gaseous SnCl3(NHMe), name: trichloro(methylamido)tin by binary-encounter-Bethe (BEB) theory on Hartree-Fock orbitals with an ωB97M-V threshold (remark: this method missed its lab check) -> peak total electron-impact ionization cross section 16.9 Å²
bare InN(0001)-2×2 surface with In adatoms, neutral As atom on N's site, surface cell area 1.30 nm² by r²SCAN+rVV10 (remark: this method missed its lab check; includes a rearrangement of the surface) -> segregation energy from the sixth atomic layer to the fourth atomic layer (negative if favourable) -0.26 eV